Crystal, Symmetry, Case, Functional, Calculated lowest direct band-gap energy E_dir [eV], observed
chalcopyrite AlAgSe2, -, "(100) biaxial strain, ε∥ = -4.5%, ε⊥ = 0", PBE0@PBE, 3.085, "unstrained AlAgSe2 (chalcopyrite, I-42d): band gap 2.55 eV"
inverse perovskite SrLiH3, -, -, GW (G₀W₀@PBEsol), 4.695, -
orthorhombic CuBiSrSe3, "Cmcm, no. 63", -, PBE, 1.171, -
Mg3ZnO4, R-3m, -0.5% uniaxial strain along [11-20], r2SCAN, 4.140, -
rhombohedral GeTi3O8, "R3m, no. 160", biaxially strained by +2.4% in the (0001) plane, r2SCAN, 3.940, -
rhombohedral ordered BaS0.5Te0.5, "R-3m, no. 166", -, SCAN, 2.167, -
cubic SrClI, "F-43m, no. 216", -, HSE06@PBE, 5.337, -
cubic KF, "Fm-3m, no. 225", -, PBE+D4, 6.039, "band gap 11.0 eV (NaCl structure, approximate value)"